Calculated properties

- elementary step Ru(cyclo[CCHCHCHCH])(ads) → Ru(ads) + cyclo[CCHCHCHCH](ads) on the Ru(0001) surface: optB88-vdW//rev-vdW-DF2 (remark: this method puts whole depositions too far uphill) reaction energy (each species adsorbed separately) 0.44 eV
- reaction of adsorbed N2H4 with adsorbed Cl to give adsorbed NH2NH and adsorbed HCl on Mo(110) pre-covered with 5.3 Cl atoms per nm², 1.12 nm² cell: r2SCAN+rVV10//rev-vdW-DF2 (remark: not checked against measurements; the layer rearranges into a higher form than its reference, and a lower one may exist; an adsorbed state may be short-lived) reaction energy (each species adsorbed separately) 1.02 eV
- dehydrated a-SiO2 (1.4 free OH nm⁻², strained and exposed Si), reaction [C4H9S]* + Hf(NMe2)4 → NMe2* + [C4H9S]Hf(NMe2)3 (Hf(NMe2)4 = tetrakis(dimethylamido)hafnium) at a full inhibitor layer of butanethiol (bound by BuSH → C4H9S* + H*; 0.7 per nm²), 1.45 nm² cell: ωB97M-V//r2SCAN+rVV10 (remark: not checked against measurements; one patch of a glass that a learned potential made; the separated products may be too high; the slab has a lower form) reaction energy (from the separated reactants to the separated products) -0.26 eV